{"formula": "cadmium tin gallium oxide (CdSnGa₄O₈)", "sg": "F-43m", "xc": "MACE-MPA-0 (machine-learned potential)", "enthalpy of formation [eV atom⁻¹]": -1.71}
{"formula": "Pd-Au compound PdAu", "sg": "R-3m", "case": "(10-10) biaxial strain, ε = +1.5%", "xc": "revPBE", "calculated E_gap [eV]": 0.00}
{"formula": "sodium indium chloride (Na₃In₂Cl₅)", "sg": "C2/m", "xc": "PBE", "remark": "doubtful", "electron effective mass m* [m_e]": 0.72}
{"formula": "cubic CsPbCl3", "sg": "Pm-3m", "case": "+1.6% biaxial strain in the (001) plane", "xc": "GW (G₀W₀@PBE)", "calculated E_gap [eV]": 3.60}
{"formula": "Ru-Rh-Co compound Ru₂Rh₃Co₃", "sg": "P3m1", "case": "(0001) biaxial strain, ε = +3%", "xc": "PBE", "density of electronic states g(E) within roughly 0.2 eV on either side of the Fermi level [states/eV per atom]": 1.266, "spin polarisation in the vicinity of the Fermi level [%]": -25.02, "largest local magnetic moment (spin contribution) [μ_B]": 1.910}
{"formula": "ordered NiGe₀.₅Si₀.₅", "sg": "P2₁", "case": "(001) biaxial strain, ε = +1%", "xc": "RPBE", "density of electronic states g(E) within roughly 0.2 eV on either side of the Fermi level [states/eV per atom]": 0.361}
{"formula": "Ge₆SSe₂Te₃", "sg": "C2", "case": "(001) biaxial strain, ε = -0.5%", "xc": "PBE", "calculated minimum vertical band gap [eV]": 0.238}
{"formula": "Zr₄In₂BO", "sg": "P-3m1", "xc": "PET-OMat-S (machine-learned potential)", "remark": "without LO-TO splitting", "highest optical phonon frequency at Γ [1/cm]": 538}
{"formula": "TaW₃S₇Se", "sg": "P3m1", "case": "[1-100], [0001] shear strain component = +3%", "xc": "PBE+D3(BJ)", "density of electronic states g(E) within roughly 0.4 eV on either side of the Fermi level [states/eV per atom]": 0.176, "E(ε) − E(0) [meV atom⁻¹]": 0.920, "shear stress component [GPa]": 0.533}
{"formula": "InAlO3", "sg": "Pm-3m", "case": "on the lattice of LaAlO3", "xc": "AM05", "density of electronic states g(E) within roughly 0.2 eV on either side of the Fermi level [states/eV per atom]": 0.282}
{"formula": "WMo₃S₆Se₂", "sg": "P3m1", "case": "(0001) biaxial strain, ε = +4.5%", "xc": "GFN1-xTB (tight binding)", "E(ε) − E(0) [meV atom⁻¹]": 40.03, "average in-plane normal stress (+ tensile, − compressive) [GPa]": 7.360}
{"formula": "Ti-Al compound Ti₃Al₅", "sg": "Pmmm", "case": "(001) biaxial strain, ε = -1.5%", "xc": "MACE-MPA-0 (machine-learned potential)", "E(ε) − E(0) [meV atom⁻¹]": 4.801, "average in-plane normal stress (+ tensile, − compressive) [GPa]": -3.340}
{"formula": "Ge₃STe₂", "sg": "I4/mmm", "xc": "LDA", "G_VRH [GPa]": 44.32, "modulus of elasticity (Hill average) [GPa]": 107.0, "elastic stiffness coefficient c11 [GPa]": 119.0, "elastic stiffness coefficient c12 [GPa]": 57.84, "elastic stiffness coefficient c13 [GPa]": 7.97, "elastic stiffness coefficient c33 [GPa]": 163.5}
{"formula": "cubic K₂Sn₂O₃", "xc": "PBE", "calculated E_gap [eV]": 1.14}
{"formula": "Ga2AlPAs2", "sg": "P3m1", "case": "+1% biaxial strain in the (0001) plane", "xc": "GFN1-xTB (tight binding)", "E(ε) − E(0) [meV atom⁻¹]": 1.603, "average in-plane normal stress (+ tensile, − compressive) [GPa]": 1.188}
{"formula": "Hf₄S₃SeTe₄", "sg": "P3m1", "xc": "LDA", "density of electronic states g(E) within roughly 0.4 eV on either side of the Fermi level [states/eV per atom]": 0.246}
{"formula": "RhPt", "sg": "R-3m", "xc": "PBEsol", "lowest optical phonon frequency at Γ (imaginary shown as negative) [1/cm]": 126.9}
{"formula": "Ti3Co3Ge2Si", "sg": "P-62m", "case": "+0.5% biaxial strain in the (0001) plane", "xc": "PBEsol", "spin polarisation in the vicinity of the Fermi level [%]": 6.18, "largest local magnetic moment (spin contribution) [μ_B]": 0.162, "E(ε) − E(0) [meV atom⁻¹]": 0.326, "average in-plane normal stress (+ tensile, − compressive) [GPa]": 1.112}
{"formula": "potassium indium sulfide (KInS₂)", "sg": "I-42d", "xc": "PBEsol", "calculated E_gap [eV]": 1.91}
{"formula": "titanium tantalum cobalt silicide (TiTaCo₂Si₂)", "sg": "Pmn2₁", "case": "under uniaxial strain of +1% in the [001] direction", "xc": "PBEsol", "unit cell dimension a [Å]": 3.625, "b-axis length [Å]": 6.100, "c lattice constant [Å]": 6.966, "D_calc [g/cm^3]": 8.686, "average nearest-neighbour interatomic distance [Å]": 2.372, "minimum first-shell distance around Ti [Å]": 2.581}
{"formula": "Ag6AsPO8", "sg": "P23", "xc": "PBEsol", "remark": "doubtful", "density of electronic states g(E) within roughly 0.4 eV on either side of the Fermi level [states/eV per atom]": 0.080}
{"formula": "barium dysprosium chromium sulfide (Ba₃DyCrS₆)", "sg": "R-3c", "xc": "PBE", "unit cell dimension a [Å]": 12.01, "c lattice constant [Å]": 13.54}
{"formula": "WMoSe₃Te", "case": "nanosheet, uniaxial strain εyy = +1.5%, y in-plane and ⊥ shortest lattice vector", "xc": "r²SCAN", "remark": "doubtful", "electron affinity χ [eV]": 4.16}
{"formula": "rutile (TiO₂)", "xc": "PBE", "remark": "doubtful: it includes the strain energy of another functional's geometry", "E − E(C2/c) [meV atom⁻¹]": -12.96}
{"formula": "zirconium tin sulfide (ZrSnS₄)", "sg": "I-4", "xc": "r2SCAN+rVV10", "remark": "doubtful", "hole effective mass mh* harmonically averaged over directions [m_e]": 1.069}
{"formula": "α-B", "case": "[1-100], [0001] shear strain component = +1.2%", "xc": "PBE", "remark": "doubtful", "electron effective mass m* [m_e]": 0.75, "measured": "unstrained B (β-rhombohedral, R-3m): electron mass = 4.5 m_e"}
{"formula": "indium gallium aluminum phosphide (In₂GaAl₃P₆)", "sg": "P-4m2", "case": "(110) biaxial strain, ε = -3%", "xc": "PBE", "hole effective mass mh* harmonically averaged over directions [m_e]": 0.267}
{"formula": "cadmium manganese telluride (CdMn₃Te₄)", "sg": "P-3m1", "case": "under uniaxial strain of +3% in the [11-20] direction", "xc": "r²SCAN", "remark": "not the ground state", "density of electronic states g(E) within roughly 0.2 eV on either side of the Fermi level [states/eV per atom]": 0.422, "spin polarisation in the vicinity of the Fermi level [%]": 18.18, "largest local magnetic moment (spin contribution) [μ_B]": 4.341}
{"formula": "Ni-Ru-Al compound NiRuAl₅", "sg": "R3m", "xc": "AM05", "density of electronic states g(E) within roughly 0.2 eV on either side of the Fermi level [states/eV per atom]": 0.464}
{"formula": "cubic K₂PtBr₆", "case": "(001) biaxial strain, ε = -1.5%", "xc": "PBE", "calculated minimum vertical band gap [eV]": 0.727}
{"formula": "zirconium nickel arsenide (ZrNi₄As₂)", "sg": "P4₂/mnm", "case": "(001) biaxial strain, ε = +2%", "xc": "PBEsol", "unit cell dimension a [Å]": 7.132, "c lattice constant [Å]": 3.642, "D_calc [g/cm^3]": 8.530, "average nearest-neighbour interatomic distance [Å]": 2.408, "minimum first-shell distance around Zr [Å]": 2.842, "longest Zr–X distance (X = first-shell neighbor) [Å]": 3.151}
{"formula": "WZ AlAs", "xc": "PBE", "calculated E_gap [eV]": 1.68, "measured": "AlAs (F-43m): band gap = 2.16 eV (298 K)"}